According to optB88-vdW, TiGa3O6 (space group R3) (remark: doubtful: it includes the strain energy of another functional's geometry) has an alloy formation enthalpy from the R-3c parent compounds Ga2O3 and Ti2O3 of 66.73 meV per atom.

According to LDA (VWN), Ga1 O3 Ti1 (space group R3c) (remark: doubtful: it includes the strain energy of another functional's geometry) has an alloy formation enthalpy from the R-3c parent compounds Ga2O3 and Ti2O3 of 148.1 meV per atom.

At the rMS-RPBEl level, Ti3GaO6 (space group R3) (remark: doubtful: it includes the strain energy of another functional's geometry) shows an alloy formation enthalpy from the R-3c parent compounds Ga2O3 and Ti2O3 of 41.92 meV per atom.